Simulation summary

O9P2Th2 [Cmce], gadolinium substitutional on thorium by r²SCAN with HSE06 band edges => ZPL (e⁻ capture at q = 0) 5.46 eV, structural relaxation energy after a defect of charge 0 captures an electron 1.70 eV, mean energy of the phonons coupled to electron capture by a center of charge 0 50 meV, lower-bound estimate of the Huang–Rhys parameter S for electron trapping in charge state 0 33.6, classical barrier for nonradiative electron capture in the 0 charge state 2.08 eV, vertical emission energy for radiative electron capture by the 0 state 3.76 eV
rhombohedral BiI3, fluorine substitutional on iodine by r²SCAN+rVV10 with HSE06 band edges => ZPL (h⁺ capture at q = -2) 1.98 eV, reorganization energy for hole capture by the q = -2 defect 0.63 eV, emission peak energy for radiative hole capture in charge state -2 1.35 eV, spectral width of the emission at T = 300 K (h⁺ capture, initial q = -2) 0.43 eV